Simulation summary

| Compound | Space group | Theory | Remark | Effective mass of electrons [m₀] |
|---|---|---|---|---|
| CsLi2P | R-3m | AM05 | - | 0.26 |
| CdMg4Se4Te | Imm2 | HSE | - | 0.19 |
| Zn₃HgPb₂O₆ | P3m1 | HSE | - | 0.30 |
| YGe₂TaO₈ | I4̄m2 | GGA-PBEsol | doubtful | 1.53 |